{"formula": "surface reaction CH3F_ads → CH3_ads + F_ads on NiAl(110), Al/Ni termination", "xc": "harmonic transition-state theory on RPBE//rev-vdW-DF2", "300 °C reverse rate constant per site at unit coverages, log10(k/s⁻¹)": 0.2, "log₁₀ of the surface reaction probability per collision from the gas phase at 300 °C": -8.7}